Computed values

| Compound | Symmetry | Theory | Energy of formation [eV/atom] | experiment |
|---|---|---|---|---|
| Ag2CrReO6 | R-3, rhombohedral | r2SCAN+U | -1.4 | - |
| CsLiMoP2 | I-4m2, tetragonal | r2SCAN meta-GGA | -0.5 | - |
| NaZnGe | P63/mmc, hexagonal | DFT (PBE) | -0.1 | - |
| AgAl5Se8 | Cm, monoclinic | HSEsol | -0.9 | - |
| 6H-SiC | P63mc | r2SCAN meta-GGA | -0.3 | formation enthalpy = -65.2 kJ/mol (6H, 298 K) |
| β-disilver telluride | P21/c, monoclinic | HSE06 hybrid DFT | -0.2 | formation enthalpy = -36 kJ/mol (monoclinic, 298 K) |
| Cs2PdTeO5 | C2/m, monoclinic | r2SCAN meta-GGA | -1.3 | - |
| ThP2 | Pnma, orthorhombic | r2SCAN+rVV10 | -1.2 | - |
| BaCdGe | P-6m2 | r2SCAN meta-GGA | -0.6 | - |
| CaCu3Rh4O12 | Im-3, cubic | r2SCAN meta-GGA | -1.1 | - |
| rhombohedral rubidium germanium tribromide | - | DFT (PBE) | -1.1 | - |
| NaCo3O6·2H2O | C2/m, monoclinic | r2SCAN+U | -1.1 | - |